Calculated properties

compound; symmetry; system; theory; result
monoclinic AlAs₂Ga₄N₃; No. 8; -; r2SCAN+SOC; electronic density of states near the Fermi level (within about 0.2 eV) 0.030 states/eV per atom
tetragonal Hg₄MgSe₂Te₃; No. 119; -; DFT (r2SCAN); lowest optical phonon frequency at Γ (imaginary shown as negative) 14.73 cm⁻¹
monoclinic Ag₂HfSe₃; No. 12; at a pressure of 1 GPa; DFT (r2SCAN); "distance from Hf to its farthest first-shell neighbor 3.232 Å; ΔV/V -2.668 %"
monoclinic AgAu₃Sn₃; No. 8; -; DFT (PBEsol); electronic density of states near the Fermi level (within about 0.2 eV) 0.354 states/eV per atom